Computed values

ordered Cd0.25Hg0.75O in Pm-3m, no. 221 by DFT-PBEsol (remark: doubtful: the cell and its end members may not have kept one structure) → energy of mixing from CdO and HgO in the Fm-3m structure 4.668 meV/atom